Q: What does r2SCAN molecular dynamics give for the recoil ejection of N from the surface of clean Cu(111) surface after addition of 9.1 N/nm² (kick along the outward normal to the N atom, which has 3 N-Cu bonds to the surface and is outermost, 0.66 nm² cell at 0 K) (remark: not checked against measurements)?
A: The estimated final outward KE of ejected N following a recoil of 5.748 eV is 0.13 eV and the estimated final outward KE of ejected N following a recoil of 7.903 eV is 2.37 eV.